Q: What does r2SCAN+rVV10 give for monoclinic Ca$_3$Na$_2$Sb$_4$ [P2$_1$/c]?
A: The formation energy from the elements is -0.9 eV atom⁻¹.